Computed values

transition-state theory on rev-vdW-DF2//r²SCAN+rVV10 (no better than guessing on published processes) gives the initial uptake of tricarbonyl(trimethylenemethane)ruthenium after the inhibitor (dimethylamino)trimethylsilane (100 Pa; a layer with a one-molecule gap in each cell wherever it stays) on TiN(111), with a full layer of O in the places of the next N, and H on one O in three versus amorphous SiO2 with 4.1 OH per nm² (precursor at 10 Pa) (remark: this method missed its lab check on sticking probabilities; first steps on ideal surfaces, not a film's selectivity; one patch of a glass that a learned potential made; the limits are for a further step that takes 1 s or no time; the reference surface relaxed to a lower form; the slab has a lower form; this approach missed its lab check on selectivity; uptake on SiO2 is rough; uptake on oxidised TiN is rough) a lower bound of log10 of the oxidized-TiN-to-SiO2 uptake-rate ratio at 250 °C of 2.5 and an upper bound on log10(r_ox-TiN/r_SiO2) at 250 °C of 5.0.